First-principles data

With HSE06 on r2SCAN geometries, we obtain for an In atom (neighbours O at 2.12, 2.17, 2.17, 2.21 and 2.36 Å; H at 1.92 Å; nearest metal In at 3.14 Å; 1.92 Å from the defect) at an O vacancy holding one H (charge +1; as H on metal; the missing O was bonded to 3 In and 1 Zn; nearest metals In at 2.1 Å, In at 2.2 Å, Zn at 2.6 Å, In at 2.7 Å and Zn at 2.9 Å) in amorphous In-Ga-Zn oxide (In:Ga:Zn = 3:1:1) (remark: such values missed their lab check, which had only other elements; a learned potential made the glass) a ¹¹⁵In quadrupolar coupling constant C_Q of -79 MHz and an EFG asymmetry parameter η of 0.52.
Calculations on an In atom (bonded to 6 O; 3.69 Å from the defect) at an O vacancy holding two H (charge 0; as two H on metals; the missing O was bonded to 3 In and 1 Zn; nearest metals In at 2.0 Å, In at 2.1 Å, Zn at 2.5 Å, In at 2.6 Å and Zn at 3.2 Å) in amorphous oxide with a metal composition of In:Ga:Zn = 2:1:3 with r2SCAN meta-GGA (remark: such values missed their lab check, which had only other elements; a learned potential made the glass; the sign means little, as η is near 1) yield a ¹¹⁵In quadrupolar coupling constant C_Q of -184 MHz and an EFG asymmetry parameter η of 0.90.
Calculations on an In atom (bonded to 6 O; 2.71 Å from the defect) at interstitial H (charge -1; as a hydroxyl; nearest metals Ga at 2.4 Å, In at 2.5 Å, In at 2.7 Å, In at 2.9 Å and In at 3.0 Å) in amorphous In-Ga-O with In:Ga = 2:1 with LAK on r2SCAN geometries (remark: such values missed their lab check, which had only other elements; a learned potential made the glass; the structure isn't a minimum in HSE06; it may ionize in a larger cell; metals trap two of the electrons, and in HSE06 such forms are almost never as stable as charge +1) yield a ¹¹⁵In quadrupolar coupling constant C_Q of 341 MHz.
Calculations on an In atom (bonded to 5 O at 2.07 to 2.16 Å) in amorphous In-Zn-O with In:Zn = 5:1 (quenched, defect-free, sample ID 3) with r2SCAN with semicore states (remark: such values missed their lab check, which had only other elements; a learned potential made the glass) yield a ¹¹⁵In quadrupolar coupling constant C_Q of 275 MHz.
With HSE06 on r2SCAN geometries, we obtain for an In atom (with a share of the trapped electrons; neighbours O at 2.12, 2.15, 2.18 and 2.20 Å; nearest metal In at 2.77 Å; 4.55 Å from the defect) at interstitial H (charge -1; as a hydroxyl; nearest metals In at 2.5 Å, Zn at 2.5 Å, In at 2.6 Å, In at 2.7 Å and In at 3.0 Å) in amorphous In-Zn oxide (In:Zn = 2:1) (remark: such values missed their lab check, which had only other elements; a learned potential made the glass; it may ionize in a larger cell; metals trap two of the electrons, and in HSE06 such forms are almost never as stable as charge +1) a ¹¹⁵In quadrupolar coupling constant C_Q of -168 MHz and an EFG asymmetry parameter η of 0.61.
With r2SCAN with semicore states, we obtain for an In atom (bonded to 5 O at 2.05 to 2.21 Å) in a-In2O3 (quenched, defect-free, sample ID 6) (remark: such values missed their lab check, which had only other elements; a learned potential made the glass) a ¹¹⁵In quadrupolar coupling constant C_Q of -191 MHz.
Calculations on an In atom (bonded to 5 O; 2.64 Å from the defect) at interstitial H (charge +1; as a hydroxyl; nearest metals In at 2.6 Å, Ga at 2.7 Å, In at 2.7 Å, In at 3.3 Å and In at 3.4 Å) in amorphous oxide with a metal composition of In:Ga:Zn = 10:1:1 with HSE06 on r2SCAN geometries (remark: such values missed their lab check, which had only other elements; a learned potential made the glass; includes a lasting rearrangement of the glass; the sign means little, as η is near 1) yield a ¹¹⁵In quadrupolar coupling constant C_Q of 214 MHz.
Calculations on an In atom (bonded to 5 O; to 6 O without the defect; 2.38 Å from the defect) at an O vacancy holding two H (charge +2; as one H on metal and a hydroxyl; the missing O was bonded to 3 In and 1 Ga; nearest metals Ga at 2.0 Å, In at 2.1 Å, In at 2.2 Å, In at 2.4 Å and In at 3.6 Å) in amorphous In-Ga-O with In:Ga = 3:1 with r2SCAN meta-GGA (remark: such values missed their lab check, which had only other elements; a learned potential made the glass) yield a ¹¹⁵In quadrupolar coupling constant C_Q of -102 MHz and an EFG asymmetry parameter η of 0.82.
Calculations on an In atom (bonded to 5 O; 3.57 Å from the defect) at an O vacancy with one H 2.6 Å away (charge -1; as H on metal; the missing O was bonded to 1 In, 1 Ga and 2 Zn; the metals nearest to the vacant site are Ga at 1.6 Å, In at 1.7 Å, Zn at 2.2 Å, Zn at 2.3 Å and Zn at 3.6 Å) in amorphous oxide with a metal composition of In:Ga:Zn = 2:1:1 with LAK on r2SCAN geometries (remark: such values missed their lab check, which had only other elements; a learned potential made the glass; metals trap two of the electrons, and in HSE06 such forms are almost never as stable as charge +1; the sign means little, as η is near 1) yield a ¹¹⁵In quadrupolar coupling constant C_Q of -277 MHz.
Calculations on an In atom (bonded to 6 O at 2.07 to 2.48 Å) in amorphous oxide with a metal composition of In:Ga:Zn = 4:1:1 (quenched, defect-free, sample ID 7) with r2SCAN with semicore states (remark: such values missed their lab check, which had only other elements; a learned potential made the glass) yield a ¹¹⁵In quadrupolar coupling constant C_Q of -272 MHz.
With HSE06 on r2SCAN geometries, we obtain for an In atom (with a share of the trapped electrons; neighbours O at 2.10, 2.17, 2.25 and 2.38 Å; nearest metal In at 2.81 Å; 2.42 Å from the defect) at an O vacancy holding one H (charge -1; as H on metal; the missing O was bonded to 1 In, 1 Ga and 2 Zn; nearest metals Ga at 1.9 Å, Zn at 2.1 Å, In at 2.4 Å, Zn at 2.6 Å and In at 3.3 Å) in amorphous In-Ga-Zn oxide (In:Ga:Zn = 1:1:4) (remark: such values missed their lab check, which had only other elements; a learned potential made the glass; it may ionize in a larger cell; metals trap two of the electrons, and in HSE06 such forms are almost never as stable as charge +1; the sign means little, as η is near 1) a ¹¹⁵In quadrupolar coupling constant C_Q of 335 MHz and an EFG asymmetry parameter η of 0.99.
Calculations on an In atom (with a share of the trapped electrons; neighbours O at 2.16, 2.19, 2.26 and 2.38 Å; nearest metal In at 3.12 Å; 3.23 Å from the defect) at interstitial H (charge -1; as a hydroxyl; nearest metals Ga at 2.5 Å, In at 2.6 Å, Zn at 2.6 Å, Zn at 3.0 Å and In at 3.1 Å) in amorphous In-Ga-Zn oxide (In:Ga:Zn = 3:2:1) with r2SCAN meta-GGA (remark: such values missed their lab check, which had only other elements; a learned potential made the glass; it may ionize in a larger cell; metals trap two of the electrons, and in HSE06 such forms are almost never as stable as charge +1; includes a lasting rearrangement of the glass) yield a ¹¹⁵In quadrupolar coupling constant C_Q of 219 MHz and an EFG asymmetry parameter η of 0.56.
With HSE06 on r2SCAN geometries, we obtain for an In atom (with a share of the trapped electrons; neighbours O at 2.16, 2.20, 2.21 and 2.39 Å; nearest metal Zn at 2.83 Å; 1.82 Å from the defect) at an O vacancy with one H 2.4 Å away (charge -1; as H on metal; the missing O was bonded to 2 In and 2 Zn; the metals nearest to the vacant site are In at 1.8 Å, Zn at 2.2 Å, In at 2.4 Å, Zn at 2.4 Å and Zn at 3.5 Å) in amorphous In-Zn-O with In:Zn = 1:2 (remark: such values missed their lab check, which had only other elements; a learned potential made the glass; it may ionize in a larger cell; metals trap two of the electrons, and in HSE06 such forms are almost never as stable as charge +1) a ¹¹⁵In quadrupolar coupling constant C_Q of 272 MHz and an EFG asymmetry parameter η of 0.37.
Calculations on an In atom (bonded to 6 O; 3.45 Å from the defect) at an O vacancy with one H 2.9 Å away (charge -1; as H on metal; the missing O was bonded to 2 Ga and 1 Zn; the metals nearest to the vacant site are In at 2.1 Å, In at 2.1 Å, Zn at 2.2 Å, Zn at 3.3 Å and Ga at 3.4 Å) in amorphous In-Ga-Zn oxide (In:Ga:Zn = 2:1:2) with r2SCAN meta-GGA (remark: such values missed their lab check, which had only other elements; a learned potential made the glass; it may ionize in a larger cell; metals trap two of the electrons, and in HSE06 such forms are almost never as stable as charge +1; includes a lasting rearrangement of the glass) yield a ¹¹⁵In quadrupolar coupling constant C_Q of 66 MHz and an EFG asymmetry parameter η of 0.70.
With r2SCAN meta-GGA, we obtain for an In atom (bonded to 6 O; 3.69 Å from the defect) at interstitial H (charge -1; as a hydroxyl; nearest metals Zn at 2.3 Å, Zn at 2.4 Å, Zn at 2.4 Å, In at 2.7 Å and Zn at 2.8 Å) in amorphous In-Zn-O with In:Zn = 1:3 (remark: such values missed their lab check, which had only other elements; a learned potential made the glass; it may ionize in a larger cell; metals trap two of the electrons, and in HSE06 such forms are almost never as stable as charge +1; includes a lasting rearrangement of the glass) a ¹¹⁵In quadrupolar coupling constant C_Q of 308 MHz and an EFG asymmetry parameter η of 0.17.
Calculations on an In atom (bonded to 6 O; 3.60 Å from the defect) at an O vacancy (charge 0; the missing O was bonded to 2 In and 2 Zn; nearest metals In at 1.7 Å, In at 2.0 Å, Zn at 2.1 Å, Zn at 2.5 Å and In at 3.6 Å) in amorphous In-Zn-O with In:Zn = 1:1 with HSE06 on r2SCAN geometries (remark: such values missed their lab check, which had only other elements; a learned potential made the glass) yield a ¹¹⁵In quadrupolar coupling constant C_Q of -212 MHz.
With LAK on r2SCAN geometries, we obtain for an In atom (with a share of the trapped electrons; neighbours O at 2.06, 2.13, 2.15 and 2.45 Å; nearest metal Ga at 2.82 Å; 1.82 Å from the defect) at an O vacancy (charge 0; the missing O was bonded to 2 In and 2 Ga; nearest metals Ga at 1.5 Å, In at 1.8 Å, In at 2.2 Å, Ga at 2.5 Å and Ga at 3.7 Å) in amorphous In-Ga-O with In:Ga = 1:2 (remark: such values missed their lab check, which had only other elements; a learned potential made the glass) a ¹¹⁵In quadrupolar coupling constant C_Q of 358 MHz and an EFG asymmetry parameter η of 0.66.
Calculations on an In atom (bonded to 5 O; 3.14 Å from the defect) at an O vacancy holding two H (charge 0; as two H on metals; the missing O was bonded to 2 In and 1 Ga; nearest metals Ga at 1.8 Å, In at 2.1 Å, In at 2.5 Å, Ga at 3.0 Å and Zn at 3.0 Å) in amorphous oxide with a metal composition of In:Ga:Zn = 2:3:1 with r2SCAN meta-GGA (remark: such values missed their lab check, which had only other elements; a learned potential made the glass) yield a ¹¹⁵In quadrupolar coupling constant C_Q of -224 MHz and an EFG asymmetry parameter η of 0.81.
With HSE06 on r2SCAN geometries, we obtain for an In atom (bonded to 5 O; 3.92 Å from the defect) at interstitial H (charge +1; as a hydroxyl; nearest metals Zn at 2.4 Å, Zn at 2.4 Å, In at 2.6 Å, Ga at 2.7 Å and In at 2.9 Å) in amorphous oxide with a metal composition of In:Ga:Zn = 5:1:6 (remark: such values missed their lab check, which had only other elements; a learned potential made the glass) a ¹¹⁵In quadrupolar coupling constant C_Q of -170 MHz.
With r2SCAN meta-GGA, we obtain for an In atom (neighbours O at 2.06, 2.07, 2.16 and 2.21 Å; H at 1.84 Å; nearest metal In at 3.24 Å; 1.84 Å from the defect) at an O vacancy holding two H (charge 0; as one H on metal and a hydroxyl; the missing O was bonded to 3 In; nearest metals In at 2.0 Å, In at 2.2 Å, In at 2.3 Å, Zn at 3.0 Å and In at 3.2 Å) in a-InGaZnO4 (remark: such values missed their lab check, which had only other elements; a learned potential made the glass; includes a lasting rearrangement of the glass; the sign means little, as η is near 1) a ¹¹⁵In quadrupolar coupling constant C_Q of -79 MHz and an EFG asymmetry parameter η of 0.92.